Calculated properties

| Compound | Symmetry | System | Functional | Calculated energy band gap [eV] | expt. |
|---|---|---|---|---|---|
| Ti3Mo2WB6 | C2 | - | LAK | 0.00 | - |
| cubic RhSn₂ | Fm3̄m, #225 | - | r2SCAN+rVV10 | 0.00 | RhSn2 (C16, I4/mcm): band gap = 0 eV (a metal, no gap) |
| trigonal Ca₃STe₂ | P3̄m1, #164 | - | WC | 1.36 | - |
| trigonal ordered Mg₀.₂₅Hg₀.₅Zn₀.₂₅Te | P3m1, #156 | +3.38% shear deformation between [112̄0] and [0001] | evGW0@r2SCAN | 0.88 | - |